DFT results

reaction Ti(N(CH3)2)2(Cp)* → Ti(N(CH3)2)2* + (Cp)* on N/Ti-terminated TiN(100) by RPBE//rev-vdW-DF2 (remark: DFT didn't follow the whole path) => energy barrier for the surface reaction from the adsorbed initial state 1.14 eV
SiCl4* dissociation to SiCl3* + Cl* at the (111) surface of copper by rev-vdW-DF2 (remark: this method missed its lab check) => energy barrier for the surface reaction from the adsorbed initial state 0.79 eV, TS energy vs. gas-phase reactant 0.41 eV
the reaction hfac* → CF2C(O)CHC(CF3)O* + F* on Ru(0001), hfac: hexafluoroacetylacetonate by RPBE//rev-vdW-DF2 => energy barrier for the surface reaction from the adsorbed initial state 0.76 eV
the reaction CH2CH* → C2H2* + H* on Mo(111) by rev-vdW-DF2 (remark: this method missed its lab check) => energy barrier for the surface reaction from the adsorbed initial state 0.20 eV
CCN* → C2* + N* on the Si-terminated tetragonal MoSi2(112) surface by optB88-vdW//rev-vdW-DF2 (remark: the same calculation in rev-vdW-DF2 missed its lab check; a much lower path may exist) => energy barrier for the surface reaction from the adsorbed initial state 1.70 eV
surface reaction SiF3CH3_ads → CH3_ads + SiF3_ads on tetragonal WSi2(112), Si termination by optB88-vdW//rev-vdW-DF2 (remark: the same calculation in rev-vdW-DF2 missed its lab check) => energy barrier for the surface reaction from the adsorbed initial state 1.53 eV, TS energy vs. gas-phase reactant 1.15 eV
the reaction Rh(C2H4)(acac)* → Rh(C2H4)* + acac* on Rh(211), acac: acetylacetonate by rev-vdW-DF2 (remark: this method missed its lab check) => energy barrier for the surface reaction from the adsorbed initial state 0.31 eV
surface decomposition of SiCl4* to SiCl3* + Cl* on the Si termination of TiSi2(111) in the C54 phase by RPBE//rev-vdW-DF2 (remark: the reactant is unbound in this method, so this means little) => energy barrier for the surface reaction from the adsorbed initial state 0.91 eV
loss of one H atom from adsorbed CH3NH to the Al/Rh-terminated RhAl(110) surface, leaving CH3N* and H* by optB88-vdW//rev-vdW-DF2 (remark: the same calculation in rev-vdW-DF2 missed its lab check) => energy barrier for the surface reaction from the adsorbed initial state 0.88 eV
CH3C* dissociation to CH2C* + H* at the (111) surface of iridium by RPBE//rev-vdW-DF2 => energy barrier for the surface reaction from the adsorbed initial state 1.09 eV
SiHCl3* dissociation to SiHCl2* + Cl* at the (110) surface of tungsten by RPBE//rev-vdW-DF2 (remark: it probably has a faster way to split; the saddle is mainly another motion than the bond's breaking; the reactant is unbound in this method, so this means little) => energy barrier for the surface reaction from the adsorbed initial state 0.13 eV
loss of one I atom from adsorbed AlHI to the Al/Ni-terminated NiAl(110) surface, leaving AlH* and I* by rev-vdW-DF2 (remark: this method missed its lab check) => energy barrier for the surface reaction from the adsorbed initial state 0.20 eV
SiBr4* → SiBr3* + Br* on the Si-terminated TaSi2(10-12) surface by r2SCAN+rVV10//rev-vdW-DF2 (remark: the same calculation in rev-vdW-DF2 missed its lab check) => energy barrier for the surface reaction from the adsorbed initial state 0.42 eV, TS energy vs. gas-phase reactant -0.11 eV
N(CH3)2(ads) → CH3N(ads) + CH3(ads) on γ-TiAl(110) with Al termination by RPBE//rev-vdW-DF2 => energy barrier for the surface reaction from the adsorbed initial state 1.95 eV
SiH2OCH(CH2N(CH3)2)(CH3)* + H* formation from SiH3OCH(CH2N(CH3)2)(CH3)* on (100)-oriented, nickel-terminated δ-Ni2Si (axes chosen so that b < a < c) by rev-vdW-DF2 (remark: this method missed its lab check; it probably has a faster way to split) => energy barrier for the surface reaction from the adsorbed initial state 0.01 eV, TS energy vs. gas-phase reactant -3.07 eV
NiSi(111), Ni/Si-terminated: CH* → C* + H* by rev-vdW-DF2 (remark: this method missed its lab check) => energy barrier for the surface reaction from the adsorbed initial state 1.76 eV
reaction Cu(dmap)2* → Cu(CH3N(CH3)CH2CH(CH2)O)(dmap)* + H* on Al-terminated θ-CuAl2(001) precovered with 15.9 Al per nm², 1.83 nm² cell, dmap: 1-dimethylamino-2-propoxide by r2SCAN+rVV10//rev-vdW-DF2 (remark: the same calculation in rev-vdW-DF2 missed its lab check on clean surfaces' barriers; an adsorbed state may be short-lived; the surface itself rearranges; only an estimate, as no saddle converged) => energy barrier for the surface reaction from the adsorbed initial state 2.07 eV